First-principles data

r2SCAN ΔSCF on r2SCAN+rVV10 geometries run on α-cristobalite SiO2(101) with OSiMe3 and OH coverages of 2.4 and 2.4 nm⁻², surface C atom (bonded to 3 H, and to N of the adsorbate; 0.4 Å below the adsorbate-free surface's top heavy atom) beside reacted N2O (turned into CH3N2O (with CH3 from the slab, on Si)), coverage 0.61 per nm² (remark: its lab check passed, but had no case like this; one of several forms of this termination; other products may be lower) finished: BE(C 1s) relative to E_vac of the surface prior to adsorption (single-line experimental calibration) = 290.74 eV